* melt-quenched amorphous InGaZnO4 (quench rate 3 K/ps), H on metal at an O vacancy holding one H (charge -1; with two electrons trapped on metals): DFT-r2SCAN (remark: such values missed their lab check, which had only other elements; a learned potential made the glass; some sites may ionize in a larger cell; some sites include a lasting rearrangement of the glass; most sites are probably less stable than at charge +1) mean magnitude of the ²H quadrupolar coupling constant C_Q over 29 sites 0.062 MHz, ²H nuclear quadrupole coupling constant C_Q (absolute value, minimum over 29 sites) 0.030 MHz, maximum magnitude of the ²H quadrupolar coupling constant C_Q over 29 sites 0.101 MHz, 1σ width of the distribution of ²H quadrupolar coupling (C_Q) magnitudes over 29 sites 0.017 MHz, site-averaged ²H quadrupolar coupling magnitude abs(C_Q) over 4 sites bonded to 1 Ga 0.085 MHz, size of the quadrupole coupling C_Q of ²H, mean over the 5 sites where it's bonded to 1 Ga and 1 Zn 0.076 MHz
* a-InGaZnO (In:Ga:Zn = 5:1:6), H on metal at interstitial H (charge -1): HSE06 on r²SCAN geometries (remark: such values missed their lab check, which had only other elements; a learned potential made the glass; some sites include a lasting rearrangement of the glass; most sites probably have a lower form) mean magnitude of the ²H quadrupolar coupling constant C_Q over 28 sites 0.053 MHz, ²H nuclear quadrupole coupling constant C_Q (absolute value, minimum over 28 sites) 0.014 MHz, maximum magnitude of the ²H quadrupolar coupling constant C_Q over 28 sites 0.076 MHz, 1σ width of the distribution of ²H quadrupolar coupling (C_Q) magnitudes over 28 sites 0.014 MHz, site-averaged ²H quadrupolar coupling magnitude abs(C_Q) over 3 sites bonded to 2 In 0.066 MHz, size of the quadrupole coupling C_Q of ²H, mean over the 8 sites where it's bonded to 1 In and 1 Zn 0.055 MHz
* amorphous In-Zn oxide (In:Zn = 2:1), H on metal at interstitial H (charge -1): LAK on r²SCAN geometries (remark: such values missed their lab check, which had only other elements; a learned potential made the glass; some sites may ionize in a larger cell; some sites aren't minima in HSE06; some sites include a lasting rearrangement of the glass; most sites probably have a lower form) mean magnitude of the ²H quadrupolar coupling constant C_Q over 33 sites 0.055 MHz, ²H nuclear quadrupole coupling constant C_Q (absolute value, minimum over 33 sites) 0.020 MHz, maximum magnitude of the ²H quadrupolar coupling constant C_Q over 33 sites 0.087 MHz, 1σ width of the distribution of ²H quadrupolar coupling (C_Q) magnitudes over 33 sites 0.016 MHz, site-averaged ²H quadrupolar coupling magnitude abs(C_Q) over 13 sites bonded to 2 In 0.058 MHz, size of the quadrupole coupling C_Q of ²H, mean over the 9 sites where it's bonded to 1 In and 1 Zn 0.058 MHz
* amorphous ternary oxide containing indium and gallium in a mole ratio of 1 to 1, H on metal at an O vacancy holding one H (charge -1; with two electrons trapped on metals): LAK on r²SCAN geometries (remark: such values missed their lab check, which had only other elements; a learned potential made the glass; some sites may ionize in a larger cell; some sites aren't minima in HSE06; some sites include a lasting rearrangement of the glass; most sites are probably less stable than at charge +1) site-averaged ²H quadrupolar coupling magnitude abs(C_Q) over 7 sites bonded to 2 In 0.056 MHz, size of the quadrupole coupling C_Q of ²H, mean over the 15 sites where it's bonded to 1 In and 1 Ga 0.077 MHz